| Formula | Symmetry | Case | Functional | Remark | Result |
|---|---|---|---|---|---|
| strontium magnesium indium germanide (SrMg2InGe) | I4mm | neutral missing Sr atom, supercell size: 25 atoms | HISS | - | average DOS within approximately ±0.4 eV of the Fermi level 0.218 states/eV per atom |
| MoAl5 intermetallic | P6322 | Ti atom occupying a Mo lattice site, 1 of 6 replaced | BEEF-vdW | - | average DOS within approximately ±0.4 eV of the Fermi level 0.288 states/eV per atom |
| Ir7Rh intermetallic | Fm-3m | neutral missing Ir atom (next to 12 Ir), supercell size: 32 atoms | r²SCAN+SOC | - | average DOS within approximately ±0.4 eV of the Fermi level 0.978 states/eV per atom |
| Hf2Pt3Ni3 intermetallic | P63/mmc | neutral missing Pt atom, supercell size: 48 atoms | DFT (PBEsol) | - | average DOS within approximately ±0.4 eV of the Fermi level 0.236 states/eV per atom |
| Ta6W5Al intermetallic | C2/m | - | DFT (PBEsol) | - | average DOS within approximately ±0.4 eV of the Fermi level 0.653 states/eV per atom |
| Nb3WSi2C6 | P3m1 | Ga substituting for Si (site 1 of 2), 1 in 6 | HSE06 hybrid DFT | - | average DOS within approximately ±0.4 eV of the Fermi level 0.301 states/eV per atom |
| Mg2Ir3Zn3 intermetallic | Amm2 | - | DFT-LDA | - | average DOS within approximately ±0.4 eV of the Fermi level 0.526 states/eV per atom |
| TiPt6Sn | P4/mmm | neutral Ti vacancy, 32-atom cell | HSE06 hybrid DFT | - | average DOS within approximately ±0.4 eV of the Fermi level 0.423 states/eV per atom |
| hafnium zirconium tin selenide (HfZrSn2Se8) | P-1 | - | rMS-RPBEl | - | average DOS within approximately ±0.4 eV of the Fermi level 0.275 states/eV per atom |
| manganese zinc nitride (Mn4ZnN3) | P63/mmc | Al atom occupying a Zn lattice site, 25% Al-doped | DFT-LDA | - | average DOS within approximately ±0.4 eV of the Fermi level 0.679 states/eV per atom; spin polarization near E_F -18.68 %; total spin magnetic moment of the cell 31.88 Bohr magnetons; largest atomic spin magnetic moment 2.332 Bohr magnetons |
| tungsten molybdenum chromium carbide (WMo3CrC5) | Amm2 | Cu atom occupying a Cr lattice site, 1 of 5 replaced | DFT (PBEsol) | - | average DOS within approximately ±0.4 eV of the Fermi level 0.291 states/eV per atom |
| Ca6Pd2Ge | P31m | Ag substituting for Pd, 1 in 6 | DFT (PBEsol) | - | average DOS within approximately ±0.4 eV of the Fermi level 0.612 states/eV per atom |
| V2W intermetallic | I4/mmm | Ti atom occupying a vanadium lattice site, 1 of 18 replaced | HSE06 hybrid DFT | - | average DOS within approximately ±0.4 eV of the Fermi level 0.968 states/eV per atom |
| titanium tungsten molybdenum carbide (Ti2WMoC3) | P1 | Ta atom occupying a Mo lattice site, 1 of 4 replaced | DFT (PBEsol) | - | average DOS within approximately ±0.4 eV of the Fermi level 0.358 states/eV per atom |
| barium rhodium antimonide (Ba6RhSb2) | P31m | - | HSE12s | - | average DOS within approximately ±0.4 eV of the Fermi level 0.739 states/eV per atom |
| fluorite-type Sn2Pt | - | - | r2SCAN meta-GGA | - | average DOS within approximately ±0.4 eV of the Fermi level 0.334 states/eV per atom |
| nickel germanide (Ni2Ge) | P63/mmc | Mo atom occupying a Ge lattice site, 16.7% Mo-doped | HSE06 hybrid DFT | - | average DOS within approximately ±0.4 eV of the Fermi level 0.369 states/eV per atom |
| cesium tantalum bromide (Cs2TaBr6) | Fm-3m | neutral native Ta interstitial, supercell size: 36 atoms | rev-vdW-DF2 | - | average DOS within approximately ±0.4 eV of the Fermi level 0.655 states/eV per atom |
| SrCa2Zn2Ga2 intermetallic | R-3m | neutral native Ga interstitial, supercell size: 28 atoms | BLYP | - | average DOS within approximately ±0.4 eV of the Fermi level 0.424 states/eV per atom |
| hexagonal GaTe | P63/mmc | Pd atom occupying a Ga lattice site, 1 of 16 replaced | rVV10 | - | average DOS within approximately ±0.4 eV of the Fermi level 0.171 states/eV per atom |
| SnSi3 | P3m1 | neutral Sn vacancy (site 2 of 3), 36-atom cell | DFT-LDA | - | average DOS within approximately ±0.4 eV of the Fermi level 0.188 states/eV per atom |
| WV2IrO8 | Imm2 | neutral V vacancy (site 1 of 2), 36-atom cell | r2SCAN meta-GGA | - | average DOS within approximately ±0.4 eV of the Fermi level 0.260 states/eV per atom; spin polarization near E_F 70.33 %; total spin magnetic moment of the cell 4 Bohr magnetons; largest atomic spin magnetic moment 1.034 Bohr magnetons |
| lanthanum palladium germanide (La2Pd5Ge2) | P4/mmm | neutral missing Pd atom (12-fold site), supercell size: 36 atoms | r2SCAN meta-GGA | - | average DOS within approximately ±0.4 eV of the Fermi level 0.444 states/eV per atom |
| lanthanum nickel oxide (La4Ni3O8) | Fmmm | Ir atom occupying a Ni lattice site (site 1 of 2), 1 of 6 replaced | HSE06 hybrid DFT | doubtful: the cell isn't fully relaxed | average DOS within approximately ±0.4 eV of the Fermi level 0.018 states/eV per atom; total spin magnetic moment of the cell 3 Bohr magnetons; largest atomic spin magnetic moment 1.010 Bohr magnetons |
| Co5Ni2Ga intermetallic | Amm2 | neutral Ni antisite on the Co site (site 1 of 3), supercell size: 32 atoms | SOGGA11 | - | average DOS within approximately ±0.4 eV of the Fermi level 1.206 states/eV per atom; spin polarization near E_F -51.42 %; total spin magnetic moment of the cell 31.73 Bohr magnetons; largest atomic spin magnetic moment 1.588 Bohr magnetons |
| scandium palladium phosphide (ScPdP) | P31m | Pt atom occupying a Pd lattice site, 1 of 9 replaced | DFT-LDA | doubtful: the average over energy may be far from the value at the Fermi level itself, and can even change the other way | average DOS within approximately ±0.4 eV of the Fermi level 0.273 states/eV per atom |
| paramontroseite VO2 | Pnma | - | r²SCAN+rVV10 | - | average DOS within approximately ±0.4 eV of the Fermi level 0.399 states/eV per atom; spin polarization near E_F 99.90 %; largest atomic spin magnetic moment 0.909 Bohr magnetons |
| hafnium tantalum vanadium germanide (HfTaV2Ge2) | P4mm | Ti atom occupying a Hf lattice site, 1 of 4 replaced | HISS | - | average DOS within approximately ±0.4 eV of the Fermi level 0.271 states/eV per atom |
| post-perovskite IrCaO3 | - | - | rVV10 | - | average DOS within approximately ±0.4 eV of the Fermi level 0.533 states/eV per atom |
| TaFe2Sn | Fm-3m | neutral Sn vacancy, 32-atom cell | r2SCAN meta-GGA | not the ground state | average DOS within approximately ±0.4 eV of the Fermi level 0.573 states/eV per atom; spin polarization near E_F -39.46 %; total spin magnetic moment of the cell 32.04 Bohr magnetons; largest atomic spin magnetic moment 2.839 Bohr magnetons |
| hafnium tantalum molybdenum silicide (Hf2TaMoSi2) | Pmn21 | - | r2SCAN meta-GGA | - | average DOS within approximately ±0.4 eV of the Fermi level 0.265 states/eV per atom |
| radium strontium palladium oxide (RaSr2PdO5) | Immm | - | N12 | - | average DOS within approximately ±0.4 eV of the Fermi level 0.522 states/eV per atom |